Calculated properties

In experiments on HfN (fcc, Fm-3m), the resistivity is 33 μΩ cm. When hexagonal hafnium nitride (space group P63/mmc, No. 194) is calculated with PBEsol, the phonon-limited resistivity at 300 K is 13 μΩ cm.
We ran r²SCAN on MgCuPdAu (space group Pmmm) and found that its phonon-limited resistivity at 300 K is 4 μΩ cm.
When Ir2CoAl3 (space group P-3m1) is calculated with PBEsol, the phonon-limited resistivity at 300 K is 5 μΩ cm.
When YZn2Al (space group R-3m) is calculated with r²SCAN, the phonon-limited resistivity at 300 K is 24 μΩ cm.
We ran PBEsol on tetragonal Nb2VMo (space group P4/mmm, No. 123) and found that its phonon-limited resistivity at 300 K is 14 μΩ cm.
When LaAuAl (space group P-62m) is calculated with PBEsol, the phonon-limited resistivity at 300 K is 65 μΩ cm.
We ran PBEsol on orthorhombic ordered MoGe0.5Si1.5 (space group Amm2, No. 38) and found that its phonon-limited resistivity at 300 K is 17 μΩ cm.
When hexagonal Ba2Zn3Si (space group P-6m2, No. 187) is calculated with PBEsol, the phonon-limited resistivity at 300 K is 43 μΩ cm.
We ran r²SCAN on tetragonal TiIn3 (space group I4/mmm, No. 139) and found that its phonon-limited resistivity at 300 K is 17 μΩ cm.
We ran PBEsol on NbRhPtPd (space group I-4m2) (on the lattice of NbRhPtCu) and found that its phonon-limited resistivity at 300 K is 16 μΩ cm.
When ScHfZnCd (space group P4mm) (on the lattice of ScHfZnIn) is calculated with PBEsol, the phonon-limited resistivity at 300 K is 33 μΩ cm.
When trigonal Co2Al2Si (space group P-3m1, No. 164) is calculated with PBEsol, the phonon-limited resistivity at 300 K is 11 μΩ cm.
When tetragonal RuPt2Cd (space group P4/mmm, No. 123) is calculated with PBEsol, the phonon-limited resistivity at 300 K is 17 μΩ cm.
When orthorhombic IrRh3 (space group Cmmm, No. 65) is calculated with PBEsol, the phonon-limited resistivity at 300 K is 5 μΩ cm.
We ran r²SCAN on orthorhombic SrZnGa (space group Imm2, No. 44) and found that its phonon-limited resistivity at 300 K is 48 μΩ cm.
We ran PBEsol on tetragonal Mg6In2O (space group P4/mmm, No. 123) and found that its phonon-limited resistivity at 300 K is 16 μΩ cm.